DFT results

A neutral missing Li atom (V$_{\mathrm{Li}}$) (site 5 of 6) in monoclinic Li$_{6}$GeMoO$_{8}$ (P2, no. 3) (32-atom cell) was studied in PBE, where its mean outward NN displacement Δr around the defect equals 0.045 Å and its largest displacement of a host atom equals 0.325 Å.